Q: What does PET-OMat-S (machine-learned potential) give for Nb1 Si8 Ti3 (Pmm2, #25) (-1% uniaxial strain along [100])?
A: The elastic strain energy is 0.907 meV atom⁻¹ and the longitudinal stress in uniaxial tension (+) or compression (−) is -1.978 GPa.

Task: estimate the GGA-PBE result for PbPt2S2Te (P-4m2) (-0.8% biaxial strain in the (100) plane).
Answer: elastic strain energy 1.266 meV atom⁻¹ and mean in-plane normal stress in the tension-positive convention -0.988 GPa

Task: estimate the bond-order (force field) result for Cd3 Se1 Te2 (Imm2, #44) (+1.2% shear strain between [010] and [100]).
Answer: elastic strain energy 0.209 meV atom⁻¹ and shearing stress 0.164 GPa

Task: estimate the GGA-PBEsol result for MgBi2TiO6 (R-3) (+3% biaxial strain in the (0001) plane, other dimensions held).
Answer: elastic strain energy 17.40 meV atom⁻¹ and mean in-plane normal stress in the tension-positive convention 7.492 GPa